HSE06 on r2SCAN geometries predicts that Ge (Fd-3m) with Al on 3.12% of the Ge sites (1.4×10²¹ cm⁻³) (periodic array of neutral dopants, at the undoped r2SCAN lattice, no spin-orbit coupling, conduction band edge taken at L) (remark: not checked against measurements) has a band velocity relative to the undoped band's (corrected for the array's band folding, at the Fermi surface) of 0.99, a spectral weight kept by the unfolded band (at the Fermi surface) of 93 %, a share of the band on Al (at the Fermi surface) of 3.1 % and a share of the band on the replaced atom before doping (at the Fermi surface) of 3.1 %.
HSE06 on r2SCAN geometries gives InGaZnO4 (R3m) with W on 11.1% of the Zn sites (1.4×10²¹ cm⁻³) (crystal with Ga and Zn in separate layers, periodic array of neutral dopants, at the undoped r2SCAN lattice, site symmetry m, no spin-orbit coupling) (remark: not checked against measurements) a band velocity relative to the undoped band's (corrected for the array's band folding, at the Fermi surface) of 1.04, a spectral weight kept by the unfolded band (at the Fermi surface) of 96 %, a share of the band on W (at the Fermi surface) of 1.5 % and a share of the band on the replaced atom before doping (at the Fermi surface) of 1.2 %.
HSE06 on r2SCAN geometries predicts that F-43m 3C-SiC with Bi impurities filling 3.12% of the C sites (N_Bi = 1.5×10²¹ cm⁻³) (periodic neutral impurities, r2SCAN lattice of the undoped host, spin-orbit coupling neglected) (remark: not checked against measurements; the mass is rough, as the band is strongly mixed) has a band velocity relative to the undoped band's (corrected for the array's band folding, at the Fermi surface) of 1.06.
HSE06 on r2SCAN geometries predicts that S-substituted InAs (F-43m, 3.7% S occupancy on the As site, 6.6×10²⁰ cm⁻³) (periodic doping, neutral charge state, lattice vectors held at pristine r2SCAN+rVV10 values, SOC off) (remark: not checked against measurements) has a band velocity relative to the undoped band's (corrected for the array's band folding, at the Fermi surface) of 0.98, a spectral weight kept by the unfolded band (at the Fermi surface) of 90 %, a share of the band on S (at the Fermi surface) of 2.8 % and a share of the band on the replaced atom before doping (at the Fermi surface) of 1.5 %.
r²SCAN gives 3C-SiC (F-43m) with Sn on 6.25% of the Si sites (3.0×10²¹ cm⁻³) (periodic array of neutral dopants, at the undoped r2SCAN lattice, no spin-orbit coupling) (remark: not checked against measurements) a band velocity relative to the undoped band's (corrected for the array's band folding, conduction band, at the level that one electron per dopant would reach) of 0.99, a spectral weight kept by the unfolded band (conduction band, at the level that one electron per dopant would reach) of 97 %, a share of the band on Sn (conduction band, at the level that one electron per dopant would reach) of 7.7 % and a share of the band on the replaced atom before doping (conduction band, at the level that one electron per dopant would reach) of 4.7 %.
HSE06 on r2SCAN geometries predicts that Al-substituted SiGe (F-43m, 3.12% Al occupancy on the Ge site, 7.3×10²⁰ cm⁻³) (ordered alloy, periodic dopants in charge state q = 0, undoped lattice parameters from r2SCAN, w/o SOC) (remark: not checked against measurements) has a band velocity relative to the undoped band's (corrected for the array's band folding, at the Fermi surface) of 0.99, a spectral weight kept by the unfolded band (at the Fermi surface) of 93 %, a share of the band on Al (at the Fermi surface) of 2.6 % and a share of the band on the replaced atom before doping (at the Fermi surface) of 1.9 %.
TASK on r2SCAN geometries predicts that N-substituted GaAs (F-43m, 1.56% N occupancy on the As site, 3.4×10²⁰ cm⁻³) (periodic neutral impurities, r2SCAN lattice of the undoped host, spin-orbit coupling neglected) (remark: not checked against measurements) has a band velocity relative to the undoped band's (corrected for the array's band folding, conduction band, at the level that one electron per dopant would reach) of 0.95, a spectral weight kept by the unfolded band (conduction band, at the level that one electron per dopant would reach) of 89 %, a share of the band on N (conduction band, at the level that one electron per dopant would reach) of 1.7 % and a share of the band on the replaced atom before doping (conduction band, at the level that one electron per dopant would reach) of 0.6 %.
TASK on r2SCAN geometries gives N-substituted SiGe (F-43m, 1.56% N occupancy on the Si site, 3.7×10²⁰ cm⁻³) (ordered alloy, periodic dopants in charge state q = 0, undoped lattice parameters from r2SCAN, w/o SOC) (remark: not checked against measurements) a band velocity relative to the undoped band's (corrected for the array's band folding, conduction band, at the level that one electron per dopant would reach) of 0.93, a spectral weight kept by the unfolded band (conduction band, at the level that one electron per dopant would reach) of 87 %, a share of the band on N (conduction band, at the level that one electron per dopant would reach) of 2.2 % and a share of the band on the replaced atom before doping (conduction band, at the level that one electron per dopant would reach) of 0.7 %.
HSE06 on r2SCAN geometries gives Te-substituted GaAs (F-43m, 3.7% Te occupancy on the As site, 8.1×10²⁰ cm⁻³) (periodic neutral impurities, r2SCAN lattice of the undoped host, spin-orbit coupling neglected) (remark: not checked against measurements) a band velocity relative to the undoped band's (corrected for the array's band folding, at the Fermi surface) of 1.01, a spectral weight kept by the unfolded band (at the Fermi surface) of 98 %, a share of the band on Te (at the Fermi surface) of 2.7 % and a share of the band on the replaced atom before doping (at the Fermi surface) of 1.4 %.
LAK on r2SCAN geometries predicts that InP (F-43m) with Ge on 6.25% of the P sites (1.2×10²¹ cm⁻³) (periodic array of neutral dopants, at the undoped r2SCAN+rVV10 lattice, no spin-orbit coupling) (remark: not checked against measurements; the mass is rough, as the band is strongly mixed) has a band velocity relative to the undoped band's (corrected for the array's band folding, at the Fermi surface) of 1.03.
r²SCAN predicts that β-Ga2O3:Ge (C2/m) with [Ge] = 1.6×10²¹ cm⁻³ (4.17% of the Ga sites) (periodic supercell, dopant charge state q = 0, site next to 4 O, undoped r2SCAN cell parameters, site point group m, SOC not included) (remark: not checked against measurements; another form is close in energy, and other methods may prefer it) has a band velocity relative to the undoped band's (corrected for the array's band folding, at the Fermi surface) of 1, a spectral weight kept by the unfolded band (at the Fermi surface) of 94 %, a share of the band on Ge (at the Fermi surface) of 5.9 % and a share of the band on the replaced atom before doping (at the Fermi surface) of 2.0 %.
LAK on r2SCAN+rVV10 geometries gives 2H-WSe2 (space group P63/mmc) with As replacing 1.56% of the Se atoms (5.0×10²⁰ cm⁻³) (bulk layered structure, periodically repeated neutral impurities, r2SCAN+rVV10 lattice of the pure host, spin-orbit coupling not included) (remark: not checked against measurements) a band velocity relative to the undoped band's (corrected for the array's band folding, at the Fermi surface) of 0.95, a spectral weight kept by the unfolded band (at the Fermi surface) of 80 %, a share of the band on As (at the Fermi surface) of 3.1 % and a share of the band on the replaced atom before doping (at the Fermi surface) of 0.4 %.